{"compound": "hydroxylated (-111) face of monoclinic-phase HfO2 bearing 2.3 terminal and 2.3 bridging OH groups per square nanometer", "system": "surface Hf atom (bonded to 6 O, and to N of the adsorbate; 1.5 Å below the adsorbate-free surface's top heavy atom) beside the adsorbed product of the step O-H* + O-Zr(NMe2)3* → (O)2Zr(NMe2)2* + HNMe2 (earlier: Zr(NMe2)4 binds at O-H and loses NMe2 as HNMe2), coverage 0.76 × 10¹⁴ cm⁻²", "method": "r2SCAN ΔSCF on r2SCAN+rVV10 geometries", "remark": "its lab check passed, but had no case like this; the product may have lower forms; less sure for a transition metal in a compound", "binding energy offset of the hafnium 4f7/2 photoemission peak from the substrate's own peak [eV]": -0.08, "Hf 4f7/2 CLS in the initial-state approximation, relative to the substrate peak [eV]": -0.07, "relaxation contribution to the Hf 4f7/2 chemical shift with respect to the substrate peak [eV]": -0.01}
{"compound": "amorphous In-Ga-Zn oxide (In:Ga:Zn = 1:4:1)", "system": "O atom (bonded to 3 Ga; 2.78 Å from the defect) at an O vacancy (charge 0; the missing O was bonded to 3 Ga; nearest metals Ga at 1.5 Å, Ga at 1.6 Å, Ga at 2.6 Å, Ga at 3.5 Å and Zn at 3.5 Å)", "method": "LAK on r2SCAN geometries", "remark": "such values missed their lab check; a learned potential made the glass", "electric quadrupole coupling constant C_Q of the O-17 nucleus [MHz]": 5.65}